BaPrAuS₃ (Cmcm) | r²SCAN+rVV10 (remark: 4f levels left out) | computed Kane energy of the transition across the least direct gap 0.77 eV
Sr₂AuO₃ (C2/m) | r²SCAN | computed Kane energy of the transition across the least direct gap 2.83 eV
Na₃Nb₃MoTe₈ (P6₃/mmc) | r²SCAN+rVV10 | computed Kane energy of the transition across the least direct gap 0.00 eV
perovskite manganese titanate | r²SCAN+U | computed Kane energy of the transition across the least direct gap 0.41 eV | computed height of the onset of absorption above the band gap 0.12 eV | birefringence at 589 nm 0.089 | refractive index at 589 nm 2.90 [experimental value: MnTiO3 (pyrophanite): refractive index 2.48 (at 589 nm, anisotropic crystal); MnTiO3 (pyrophanite, R-3): size of the birefringence 0.27 (at 589 nm)]
Tl₂TaNbO₆ (R3) | r²SCAN | computed Kane energy of the transition across the least direct gap 0.00 eV
LiCuB₃N₃I₂ (P2) | r²SCAN+rVV10 | computed Kane energy of the transition across the least direct gap 0.00 eV
SrSb₂Te₈Se₂ (C222₁) | r²SCAN | computed Kane energy of the transition across the least direct gap 0.41 eV
HfMo6S8 (P1) | r²SCAN | computed Kane energy of the transition across the least direct gap 0.10 eV